{"compound": "Al₂CoFe₄", "space_group": "R3̄m", "method": "r²SCAN", "elastic constant C11 [GPa]": 289, "elastic constant C12 [GPa]": 106, "elastic constant C13 [GPa]": 64.2, "elastic constant C33 [GPa]": 361, "elastic constant C44 [GPa]": 65.6, "elastic constant C14 [GPa]": 35.7}
{"compound": "Y2Zn17", "space_group": "R-3m", "method": "r²SCAN", "imaginary part of the interband dielectric function at 0.5 eV": 92, "imaginary part of the interband dielectric function at 0.75 eV": 65, "imaginary part of the interband dielectric function at 1 eV": 42, "imaginary part of the interband dielectric function at 1.25 eV": 29, "imaginary part of the interband dielectric function at 1.5 eV": 28, "imaginary part of the interband dielectric function at 2 eV": 28}
{"compound": "Cu₃Ni₂Y", "space_group": "P6/mmm", "method": "r²SCAN", "reflectivity (450 nm) [%]": 60, "reflectivity (550 nm) [%]": 60, "reflectivity (633 nm) [%]": 57, "reflectivity (650 nm) [%]": 58}
{"compound": "Sr₂CoB₂O₆", "space_group": "C2/m", "method": "r2SCAN+U", "critical temperature for antiferromagnetic order [K]": 7.5, "magnetic transition temperature (MFA) [K]": 22, "ΘCW [K]": -21}
{"compound": "C₆H₆Au₂N₄Sn", "space_group": "C2/c", "method": "r2SCAN+rVV10", "effective electron mass in the c direction [m0]": 0.22, "electron effective mass along [010] [m0]": 2.8, "effective electron mass along a* [m0]": 18}
{"compound": "La2Ir4GaGe3", "space_group": "P-4m2", "method": "r²SCAN", "minimum iridium–germanium bond distance d_min [angstrom]": 2.47, "minimum iridium–gallium bond distance d_min [angstrom]": 2.52, "minimum lanthanum–iridium bond distance d_min [angstrom]": 3.24}
{"compound": "C₃₈H₃₆", "space_group": "P1̄", "method": "r2SCAN+rVV10", "minimum carbon–hydrogen bond distance d_min [angstrom]": 1.08, "nearest-neighbour C–C distance [angstrom]": 1.25}
{"compound": "CuBiLi₄O₆", "space_group": "C2", "method": "HSE06", "calculated band-gap energy [eV]": 2.9}
{"compound": "Rh₂MgLi₃O₆", "space_group": "C2/m", "method": "HSE06", "calculated band-gap energy [eV]": 0.8}
{"compound": "Cu₅O₁₂As₂", "space_group": "P1̄", "method": "r²SCAN", "average QTAIM charge of Cu [e]": 1.37, "average QTAIM charge of As [e]": 2.79, "average QTAIM charge of O [e]": -1.04}
{"compound": "Al₂Ru₃Ti", "space_group": "P4/mmm", "method": "r²SCAN", "imaginary part of the interband dielectric function at 3 eV": 23, "imaginary part of the interband dielectric function at 5 eV": 9.2}
{"compound": "In₂ZnLa₃", "space_group": "P4/mmm", "method": "r²SCAN", "modulus of rigidity [GPa]": 24.8, "Young's modulus of elasticity [GPa]": 63.8, "Poisson ratio (ν)": 0.28, "ρ [g cm⁻³]": 6.69, "bulk modulus (K) [GPa]": 49.3, "A^U": 1.4}